Calculated properties

Calculations on a rearranged form of amorphous HfO2 with F, after adsorbing 5.0 HF per nm² (1.20 nm² cell) with r²SCAN+rVV10 (remark: a rebuilt layer, which a real surface needn't reach; from a provisional projection; one patch of a glass that a learned potential made) yield a mean ICOHP of the intact back bonds to Hf before the modification (surface O bonded to 1 H of the added atoms) of -4.54 eV and a mean ICOHP of the intact back bonds to Hf after the modification (surface O bonded to 1 H of the added atoms) of -3.32 eV.